Calculated properties

## LaPdSi (112̄0) surface (space group P6₃/mmc, No. 194), 4.2 Å film
MS-PBEl results
DOS within ~0.2 eV of EF: 1.080 states/eV per atom

## Ti₂CSb (112̄0) surface (space group P6₃/mmc, No. 194), 8.0 Å film
HSE06 results
remark: doubtful
DOS within ~0.2 eV of EF: 0.431 states/eV per atom

## CrSi2-type NbGe₂ (0001) surface, 13.5 Å film
WC+SOC results
DOS within ~0.2 eV of EF: 0.671 states/eV per atom

## VCrMnGe (110) surface (space group F4̄3m, No. 216), 6.1 Å film
PBEsol results
remark: doubtful
DOS within ~0.2 eV of EF: 0.832 states/eV per atom
spin polarization near EF: 11.03 %
largest local magnetic moment (spin contribution): 2.140 μ_B

## Au (space group Im3̄m, No. 229)
PBEsol results
DOS within ~0.2 eV of EF: 0.279 states/eV per atom
average electron speed at the Fermi level: 14.02 10⁵ m/s

## VCoAs (001) surface (space group Pnma, No. 62), 10.3 Å film
PBEsol results
DOS within ~0.2 eV of EF: 0.908 states/eV per atom
spin polarization near EF: -23.27 %
largest local magnetic moment (spin contribution): 1.108 μ_B

## Sr₂In₃Bi₂ (110) surface (space group C2/m, No. 12), 9.5 Å film
rVV10 results
DOS within ~0.2 eV of EF: 0.454 states/eV per atom

## MgYAu₂Zn₂ (112̄0) surface (space group P3̄m1, No. 164), 4.4 Å film
HSE06 results
DOS within ~0.2 eV of EF: 0.563 states/eV per atom

## Ca₄Ag₂InGa (112̄0) surface (space group R3̄m, No. 166), 5.2 Å film
LDA results
remark: doubtful
DOS within ~0.2 eV of EF: 0.733 states/eV per atom

## Zr3Ti3GeSi2 (space group P-62m)
WC results
DOS within ~0.2 eV of EF: 0.689 states/eV per atom

## Sc₄Ru₃Si, (110) thin film, about 9 Å thick (on the ordered crystal's own axes)
r²SCAN results
DOS within ~0.2 eV of EF: 0.742 states/eV per atom

## InGa₄Bi (112̄0) surface (space group P6/mmm, No. 191), 11.8 Å film
vdW-DF3-opt2 results
remark: doubtful
DOS within ~0.2 eV of EF: 0.464 states/eV per atom

## V₂CrB₆ (101̄0) surface (space group P6/mmm, No. 191), 17.8 Å film
PBEsol results
DOS within ~0.2 eV of EF: 0.483 states/eV per atom
spin polarization near EF: 6.76 %
largest local magnetic moment (spin contribution): 1.052 μ_B

## Ti₂Al (101̄0) surface (space group P6̄2m, No. 189), 17.3 Å film
r2SCAN+D3(BJ)-ATM results
DOS within ~0.2 eV of EF: 0.647 states/eV per atom

## ZrTiPd (100) surface (space group P4/nmm, No. 129), 7.9 Å film
BEEF-vdW results
remark: doubtful: the average over energy may be far from the value at the Fermi level itself, and can even change the other way
DOS within ~0.2 eV of EF: 1.190 states/eV per atom

## LuPb₂ (100) surface (space group I4/mmm, No. 139), 7.7 Å film
LDA (VWN) results
DOS within ~0.2 eV of EF: 1.085 states/eV per atom

## Zr₆B₂CS₃ (100) surface (space group C2/m, No. 12), 22.5 Å film
WC results
DOS within ~0.2 eV of EF: 0.342 states/eV per atom

## Ca₆NiSb₂ (space group P6̄2m, No. 189)
LDA results
DOS within ~0.2 eV of EF: 0.713 states/eV per atom

## TiCoSn (101̄0) surface (space group P6₃/mmc, No. 194), 11.4 Å film
HSE06 results
DOS within ~0.2 eV of EF: 0.584 states/eV per atom

## Sc₂PdSi₂ (100) surface (space group P4/mbm, No. 127), 12.6 Å film
PBEsol results
DOS within ~0.2 eV of EF: 0.641 states/eV per atom

## AgCu₇ (110) surface (space group P4/mmm, No. 123), 7.4 Å film
r2SCAN+D3(BJ) results
remark: doubtful
DOS within ~0.2 eV of EF: 0.376 states/eV per atom

## AgBi₂F₈ (110) surface (space group C2/m, No. 12), 7.0 Å film
HSE06 results
DOS within ~0.2 eV of EF: 0.348 states/eV per atom

## Fe2Ir3Zn (space group P4/mmm), (101) surface, 5.2 Å film
r²SCAN results
DOS within ~0.2 eV of EF: 0.851 states/eV per atom
spin polarization near EF: 10.72 %
largest local magnetic moment (spin contribution): 3.152 μ_B

## La₆In₂N (111) surface (space group Fm3̄m, No. 225), 11.6 Å film
r²SCAN results
DOS within ~0.2 eV of EF: 1.099 states/eV per atom